DFT results

HfTiTe10 in Amm2, #38, nanosheet, 1L by PBE+D3(BJ) (remark: doubtful) → density of electronic states g(E) within roughly 0.2 eV on either side of the Fermi level 0.084 states/eV per atom
CaC2 in Cmcm, (001) surface, 11.9 Å film by rSCAN → density of electronic states g(E) within roughly 0.2 eV on either side of the Fermi level 0.205 states/eV per atom
B2 iron rhodium, (110) facet, 6.3 Å thin film by DFT-PBEsol (remark: doubtful) → density of electronic states g(E) within roughly 0.2 eV on either side of the Fermi level 0.829 states/eV per atom
Pd2LiBi in P4/mmm, #123, (110) facet, 9.7 Å thin film by DFT-PBEsol → density of electronic states g(E) within roughly 0.2 eV on either side of the Fermi level 0.361 states/eV per atom
Cu3Al2 in C2/m, #12, (001) facet, 8.5 Å thin film by PBE+D3(BJ) → density of electronic states g(E) within roughly 0.2 eV on either side of the Fermi level 0.338 states/eV per atom
Co2NiSi6 in I4/mmm, #139 by DFT (r2SCAN) → density of electronic states g(E) within roughly 0.2 eV on either side of the Fermi level 0.226 states/eV per atom
TaReSi4 in C2/m, #12, (100) facet, 11.9 Å thin film by DFT-PBE → density of electronic states g(E) within roughly 0.2 eV on either side of the Fermi level 0.436 states/eV per atom
C3Si5 in R3m, (11-20) surface, 4.8 Å film by DFT (r2SCAN) → density of electronic states g(E) within roughly 0.2 eV on either side of the Fermi level 0.239 states/eV per atom